Simulation summary

With r2SCAN+rVV10, we obtain for RbCu2Br2Cl (space group Cmcm) a nearest neighbours (Cu–Br) of 2.40 Å, a nearest neighbours (Cu–Cl) of 2.45 Å and a nearest neighbours (Rb–Br) of 3.43 Å.
With DFT-r2SCAN, we obtain for RaNiH₄ (space group #63) a nearest neighbours (Ni–H) of 1.60 Å and a nearest neighbours (Ra–H) of 2.81 Å.
Calculations on NiPdO₃ (space group #44) with r2SCAN+U yield a nearest neighbours (Ni–O) of 2.01 Å and a nearest neighbours (Pd–O) of 2.02 Å.
Calculations on C₁₅H₁₀Cl₃NO₂ (space group #2) with r2SCAN+rVV10 yield a nearest neighbours (H–N) of 1.02 Å, a nearest neighbours (C–H) of 1.08 Å, a nearest neighbours (C–O) of 1.22 Å, a nearest neighbours (C–N) of 1.36 Å, a nearest neighbours (C–C) of 1.38 Å and a nearest neighbours (C–Cl) of 1.74 Å.
With DFT-r2SCAN, we obtain for Sr₂Mn₁₂As₇ (space group #174) a nearest neighbours (Mn–As) of 2.48 Å and a nearest neighbours (Sr–As) of 3.13 Å.
Calculations on SrSn₂Te₃ (space group #26) with r2SCAN+rVV10 yield a nearest neighbours (Sn–Te) of 2.92 Å and a nearest neighbours (Sr–Te) of 3.35 Å.
Calculations on KAgGaF₆ (space group #5) with DFT-r2SCAN yield a nearest neighbours (Ga–F) of 1.84 Å, a nearest neighbours (Ag–F) of 2.12 Å and a nearest neighbours (K–F) of 2.61 Å.
Calculations on Mg₃Ir₄Sn (space group #47) with DFT-r2SCAN yield a nearest neighbours (Mg–Ir) of 2.65 Å and a nearest neighbours (Ir–Sn) of 2.70 Å.
With DFT-r2SCAN, we obtain for BaCuZnGe₂ (space group #119) a nearest neighbours (Cu–Ge) of 2.57 Å, a nearest neighbours (Zn–Ge) of 2.57 Å and a nearest neighbours (Ba–Ge) of 3.40 Å.
Calculations on YCu₂Si₂ (space group #139) with DFT-r2SCAN yield a nearest neighbours (Si–Si) of 2.35 Å, a nearest neighbours (Cu–Si) of 2.37 Å and a nearest neighbours (Y–Si) of 3.04 Å.
With DFT-r2SCAN, we obtain for HgB₄O₆F₂ (space group #2) a nearest neighbours (B–O) of 1.34 Å, a nearest neighbours (B–F) of 1.41 Å and a nearest neighbours (Hg–O) of 2.16 Å.
With r2SCAN+rVV10, we obtain for Y₄IrTe₂Se (space group #10) a nearest neighbours (Y–Ir) of 2.77 Å, a nearest neighbours (Y–Se) of 2.92 Å and a nearest neighbours (Y–Te) of 3.08 Å.
With r2SCAN+rVV10, we obtain for Pb₃Bi₂Te₂Se₄ (space group #166) a nearest neighbours (Bi–Te) of 3.04 Å and a nearest neighbours (Pb–Se) of 3.06 Å.
With DFT-r2SCAN, we obtain for Mg₄Pt₂AlGe (space group #187) a nearest neighbours (Pt–Al) of 2.52 Å, a nearest neighbours (Pt–Ge) of 2.52 Å, a nearest neighbours (Mg–Mg) of 2.81 Å and a nearest neighbours (Mg–Pt) of 2.82 Å.
With DFT-r2SCAN, we obtain for Y₅NiRu₄ (space group #123) a nearest neighbours (Y–Ru) of 2.89 Å and a nearest neighbours (Y–Ni) of 2.93 Å.
With r2SCAN+rVV10, we obtain for Sr2ScGaTe5 (space group Cmc21) a nearest neighbours (Ga–Te) of 2.56 Å, a nearest neighbours (Sc–Te) of 2.86 Å and a nearest neighbours (Sr–Te) of 3.30 Å.